{"formula": "4H-SiC", "case": "Si_C–Ti_Si complex, 4H polytype, charge +1, spin 1/2, on the quasi-cubic site of C and the quasi-cubic site of Si, about C3v symmetry, nucleus: Si with 3 Si at 2.19 to 2.20 Å and 1 Ti at 2.49 Å, part of the defect and with the most spin", "xc": "PBEsol on HSE06 geometries", "remark": "the isotropic part lacks core polarization", "Fermi-contact hyperfine coupling a for silicon-29 [MHz]": -117, "²⁹Si anisotropic hyperfine parameter b (with A∥ = a + 2b) [MHz]": -42.2}